[r²SCAN+rVV10] BaSrAl2 (Cmcm): formation energy from the elements = -0.24 eV/atom
[r2SCAN] Sr₂Ca₆Ir (Fm3̄m): formation energy from the elements = -0.14 eV/atom
[r²SCAN+rVV10] CsRbAuSb (P2₁/m): formation energy from the elements = -0.60 eV/atom
[r2SCAN] Sc₂CoGa₂ (C2/m): formation energy from the elements = -0.53 eV/atom